orthorhombic RbNa₂AgO₂ (Pnnm, orthorhombic) was studied in r²SCAN, where its closest Ag–O contact distance equals 2.02 Å, its closest Na–O contact distance equals 2.25 Å and its closest Rb–O contact distance equals 2.97 Å. The 193Ir Mössbauer spectrum of Zr5Mn4Ir (P4/mmm) was studied in r²SCAN, where its Ir Mössbauer isomer shift with respect to iridium metal equals 1.39 mm/s. Within r2SCAN+rVV10, monoclinic C₁₀H₆Cl₆CuN₂ (C2/c, monoclinic) is found to have an electron effective mass along [010] of 33 m₀. Within HSE06, monoclinic Ni₃(PO₄)(P₂O₇) (P2₁/c, monoclinic) is found to have a computed smallest valence-to-conduction band separation at the same k-point of 1.02 eV. Sr4Cu2WMoO12 (P4/m) was studied in r²SCAN, where its formation energy per atom equals -2.5 eV/atom. hexagonal CaRh₂ (P6₃/mmc, hexagonal) was studied in r²SCAN, where its interband imaginary permittivity ε″ at 3 eV equals 14 and its interband imaginary permittivity ε″ at 5 eV equals 4.7. Within r2SCAN+rVV10, monoclinic In₃SnBi (C2/m, monoclinic) is found to have an unscreened free-carrier plasma energy ħω_p of 6.12 eV, a smallest principal Drude plasma energy ħω_p of 5.56 eV, a lowest plasmon energy ħω_pl of 11.79 eV, a Q_LSP (−ε′/ε″) at 633 nm of 1.6, a solar absorptance α_s (opaque) of 15 % and a visible light transmittance of a 10 nm film of 15 %. tetragonal PdAuZnAl (P4mm, tetragonal) was studied in r²SCAN, where its average partial charge on palladium by Bader partitioning equals -1.22 e, its average partial charge on gold by Bader partitioning equals -1.19 e, its average partial charge on zinc by Bader partitioning equals 0.50 e and its average partial charge on aluminum by Bader partitioning equals 1.92 e. monoclinic C₈H₆O₂ (P2₁/c, monoclinic) was studied in r2SCAN+rVV10, where its electron effective mass along a direction 6° from [001] equals 3.6 m₀, its electron effective mass along [010] equals 4.7 m₀ and its electron effective mass at 6° from the normal to the bc plane equals 6.6 m₀. Within r²SCAN, orthorhombic ZrZnAl (Imma, orthorhombic) is found to have a DOS at E_F of 0.48 per eV per atom. orthorhombic NaAgSnCl₄ (Imma, orthorhombic) was studied in r2SCAN+rVV10 shifted to the HSE06 gap, where its index of refraction along a at a wavelength of 589 nm equals 1.99, its n_b(589 nm) equals 2.02 and its n (E ∥ c, λ = 589 nm) equals 2.01. La2NiAg (P21/m) was studied in r²SCAN, where its formation energy per atom equals -0.3 eV/atom. Within r2SCAN+rVV10, triclinic C₁₈H₁₀Cl₈CuF₄N₂S₂ (P1̄, triclinic) is found to have a m_e* (3° from [100]) of 11 m₀ and an electron mass 13° off the [111] direction of 31 m₀. PaBe13 (Fm-3c) was studied in r²SCAN, where its electron occupation of the 6d subshell per protactinium atom equals 3.1, its barycentre of the filled part of the Pa 6d band referenced to the Fermi energy equals -2.96 eV, its electron occupation of the 5f subshell per protactinium atom equals 1.4 and its barycentre of the filled part of the Pa 5f band referenced to the Fermi energy equals -1.17 eV. Within r2SCAN+rVV10, trigonal Nb₂CTeS (P3m1, trigonal) is found to have a modulus of elasticity in shear of 50.0 GPa, a Young's modulus E of 122 GPa, a lateral contraction ratio ν of 0.22, a calculated density of 6.70 g/cc, a modulus of hydrostatic compression of 61.9 GPa and an elastic anisotropy (universal index) of 3.2. monoclinic Na₂Ba₅Br₁₂ (C2/m, monoclinic) was studied in r2SCAN+rVV10, where its electric field gradient V_zz at Na equals -0.26 ×10²¹ V/m², its EFG asymmetry parameter η at the Na site equals 0.62, its magnitude of the Na quadrupole coupling constant equals 0.648 MHz and its highest-frequency Na NQR line equals 0.344 MHz.